Simulation summary

Ru₂Si₃ (P-3m1, #164)
functional: HSE06
calculated band gap: 0.00 eV
lab value: Ru2Si3 (orthorhombic, Pbcn): band gap = 0.7 eV (resistivity vs temperature)

InCuO (P21/m)
functional: PBEsol
calculated band gap: 0.00 eV

PtCo4Ni3 (Pmm2), -1% biaxial strain in the (010) plane
functional: HSE06
calculated band gap: 0.00 eV

Hf₂MnCo₃ (P6₃/mmc, #194)
functional: HISS
remark: not the ground state
calculated band gap: 0.00 eV